We ran r2SCAN+rVV10 on the (11-20) surface of Mg4CdTe5 (P3m1) and found that its ionization energy (IE) calculated with a semilocal XC functional is 5.76 eV and its E_vac − E_CBM (semilocal DFT) is 3.63 eV.

We ran r2SCAN meta-GGA on the (102) facet of Ti₃GeO₈ (P2/m, No. 10) (against: GaAs) and found that its ionization energy (IE) calculated with a semilocal XC functional is 7.51 eV and its E_vac − E_CBM (semilocal DFT) is 5.48 eV.

When the (001) facet of Ba₂SeO₅ (Pnma, No. 62) is calculated with r2SCAN meta-GGA (remark: the crystal distorts in a learned potential), the ionization energy (IE) calculated with a semilocal XC functional is 5.75 eV and the E_vac − E_CBM (semilocal DFT) is 2.31 eV.

We ran r2SCAN+rVV10 on the (110) facet of Li₂O (Fm-3m, No. 225) (atoms: as cut) and found that its ionization energy (IE) calculated with a semilocal XC functional is 5.60 eV and its E_vac − E_CBM (semilocal DFT) is -0.11 eV.